Simulation summary

TiO2 (space group P3221) by PBE => polycrystalline shear modulus in the Voigt-Reuss-Hill approximation 14.35 GPa, E<sub>Hill</sub> 40.39 GPa, elastic constant C<sub>11</sub> 95.21 GPa, elastic constant C<sub>12</sub> 55.72 GPa, elastic constant C<sub>13</sub> 64.56 GPa [observed: TiO2 (rutile, P42/mnm): shear modulus 111.5 GPa (polycrystal, 298 K); TiO2 (tetragonal): Young's modulus 283 GPa]
orthorhombic Sr4AuInN2 (space group Amm2) by LAK (remark: doubtful: it includes the strain energy of another functional's geometry) => formation energy -0.65 eV atom⁻¹
MnCoNi<sub>6</sub> (space group P4/mmm) by MEAM (force field) (remark: without LO-TO splitting) => highest phonon wavenumber at q = 0 (without LO–TO splitting) 318 cm⁻¹
LaKO2 (space group P63/mmc) by SevenNet-0 (machine-learned potential) (remark: without LO-TO splitting) => highest phonon wavenumber at q = 0 (without LO–TO splitting) 461 cm⁻¹
Sc2InN3 (space group P-3m1) by PBEsol => crystal density 5.889 g cm⁻³, mean NN distance 2.246 Å, unit-cell edge length a 3.216 Å, cell length c 7.765 Å, mean In-site bond distance (CN = 6) 2.306 Å
AgAl<sub>4</sub> (space group P-6m2), (11-20) biaxial strain, ε = -2% by PBEsol => strain component in the direction normal to (11-20) 2.035 %
PtPdSi<sub>2</sub> (space group Pmc2<sub>1</sub>), (001) biaxial strain, ε = +2% by PET-OMat-S (machine-learned potential) => E<sub>strain</sub> 7.632 meV/atom, average in-plane stress (σ<sub>xx</sub> + σ<sub>yy</sub>)/2 (tensile > 0) 3.780 GPa
AuCu3Sn4 (space group C2/m), +1.6% biaxial strain in the (001) plane by CHGNet 0.3.0 (machine-learned potential) => atomic volume 20.6 Å³/atom
NaAgB2C2 (space group P-3m1), on the lattice of CuAgB2C2 by rev-vdW-DF2 => mean NN distance 1.955 Å, mean Na-site bond distance (CN = 18) 2.703 Å
ordered GaSe<sub>0.5</sub>S<sub>0.5</sub>, two-dimensional crystal by PBE => theoretical E<sub>gap</sub> 2.03 eV
CrMo<sub>3</sub>O<sub>12</sub> (space group Pm), uniaxially strained by -1% along [010] by rVV10 (remark: doubtful: the k-points may have missed a band edge, or a crossing of bands) => CBM effective mass 1.77 m₀
CdHgS2 (space group P4/mmm) by PBE => crystal density 7.396 g cm⁻³, mean NN distance 2.764 Å, unit-cell edge length a 3.913 Å, cell length c 5.528 Å, mean Cd-site bond distance (CN = 6) 2.766 Å
Pt<sub>2</sub>CuIn (space group P4/mmm) by MACE-MPA-0 (machine-learned potential) => polycrystalline shear modulus in the Voigt-Reuss-Hill approximation 59.01 GPa, E<sub>Hill</sub> 157.8 GPa, elastic constant C<sub>11</sub> 231.4 GPa, elastic constant C<sub>12</sub> 130.3 GPa, elastic constant C<sub>13</sub> 135.6 GPa, elastic constant C<sub>33</sub> 196.2 GPa
Si<sub>4</sub>C<sub>3</sub>Ge (space group P-4m2) by PET-OMat-S (machine-learned potential) => elastic constant C<sub>44</sub> 89.85 GPa, Poisson's ratio (Voigt–Reuss–Hill average) 0.274, empirical-model Hv 12.21 GPa, v<sub>L</sub> (polycrystal) 8.442 km s⁻¹, isotropic aggregate V<sub>S</sub> 4.708 km s⁻¹, θ<sub>D</sub> from elastic constants 671.2 K
Hf2ZrTi2N5 (space group Imm2), +0.8% biaxial strain in the (100) plane by r²SCAN => longest Ti bond length in the first coordination shell 2.238 Å, strain component in the direction normal to (100) -0.490 %
WReS<sub>2</sub>Se<sub>2</sub> (space group P-6m2) by optB88-vdW => atomic volume 19.6 Å³/atom